According to PBE0-D3(BJ)//ωB97X-D3(BJ), the gas-phase ligand exchange MoO2(acac)2 + Al(CH3)3 → MoO2(acac)(CH3) + Al(acac)(CH3)2 (acac: acetylacetonate) (remark: not checked against measurements) has an activation enthalpy at 298 K (from separated reactants, singlet path) of -18.7 kJ/mol.

According to r2SCAN on HSE06 geometries, a Sc atom occupying a Sn lattice site in cassiterite (stannic oxide) (charge 0, spin 1/2, about Cs symmetry, nucleus: Sc with 6 O at 2.02 to 2.26 Å, part of the defect, 2.26 Å from the atom with the most spin) (remark: not checked against measurements) has a quadrupole coupling eQVzz/h of ⁴⁵Sc of -19.7 MHz.

According to PBEsol (partly with r2SCAN force constants) + T-matrix and Boltzmann transport, a substitutional Re impurity in diamond (carbon) (charge +1, 2 unpaired electrons, no free-carrier scattering, 1e20 defects/cm³) (remark: the same calculation in r2SCAN missed its lab check on dopants that give free carriers; leaves out scattering by the defect's spin or reorientation; from a small supercell, whose images affect the defect strongly) has a mean phonon-defect scattering rate (4 THz) of 1200 ns⁻¹, a mean phonon-defect scattering rate (6 THz) of 59 ns⁻¹, a mean phonon-defect scattering rate (8 THz) of 40 ns⁻¹, a mean phonon-defect scattering rate (12 THz) of 75 ns⁻¹, a mean phonon-defect scattering rate (16 THz) of 170 ns⁻¹ and a mean phonon-defect scattering rate (24 THz) of 120 ns⁻¹.

At the r²SCAN level, an O atom (bonded to 2 In, 1 Ga and 1 Zn; 2.86 Å from the defect) at an O vacancy holding one H (charge +1; as H on metal; the missing O was bonded to 2 Ga and 1 Zn; nearest metals Ga at 1.7 Å, Zn at 2.1 Å, Ga at 2.8 Å, Zn at 2.9 Å and In at 3.4 Å) in amorphous oxide with a metal composition of In:Ga:Zn = 2:1:2 (remark: not checked against measurements; a learned potential made the glass; includes a lasting rearrangement of the glass; without the cell's charged background, about 0.2 eV higher per unit of positive charge; with the core hole its sign may differ) shows an initial-state O 1s binding-energy shift (relative to its element's mean in the defect-free film) of -0.25 eV and an initial-state O 1s binding-energy shift (relative to the same atom without the defect) of 0.17 eV.

According to ωB97M-V/SMD//B3LYP-D4, the Si-O bond-breaking step in the wet etch of Si(CH3)2(OH)-OSiH3 (low-k organosilicate glass cluster model) by aqueous HF with H3PO4 (3 further explicit waters, etchant at 1 mol/L, its parts already together, associative path) (remark: this method missed its lab check) has a Gibbs energy barrier at 25 °C (largest rise from the reactants or any minimum reached first) of 74.2 kJ/mol and a log10 of the Eyring rate per bond in s⁻¹ (25 °C, 1 mol/L of preassociated etchant) of -0.2.

At the r²SCAN level, a Ga atom (bonded to 4 O; 3.46 Å from the defect) at an O vacancy (charge +2; the missing O was bonded to 2 In, 1 Ga and 1 Zn; nearest metals In at 2.3 Å, In at 2.6 Å, Zn at 2.7 Å, Ga at 2.7 Å and In at 3.4 Å) in amorphous oxide with a metal composition of In:Ga:Zn = 2:3:1 (remark: not checked against measurements; a learned potential made the glass; without the cell's charged background, about 0.2 eV higher per unit of positive charge; with the core hole its sign may differ) shows an initial-state Ga 1s binding-energy shift (relative to its element's mean in the defect-free film) of 0.01 eV and an initial-state Ga 1s binding-energy shift (relative to the same atom without the defect) of 0.28 eV.

At the GGA-PBEsol level, Ta (bcc) sigma-5 (310)[001] symmetric tilt boundary containing Si (one solute atom per 1.04 nm²) (remark: the same calculation in r2SCAN missed its lab check) shows a segregation energy from a substitutional site in bulk Ta (negative if bound) (most stable site) of -1.23 eV.

At the rev-vdW-DF2 level, an ordered monolayer of the phosphonic acid C10H6F17O3P (R-PO(OH)2 → RPO3H* + ½ H2, R = 1H,1H,2H,2H-perfluorodecyl) on adsorbate-free Pd(111) surface (3.81 molecules per nm², 1 per cell) (remark: this kind of calculation missed its lab check; r2SCAN+rVV10's magnetism here may be an artefact; such changes were mostly too negative) shows a change in work function on coating of 0.72 eV.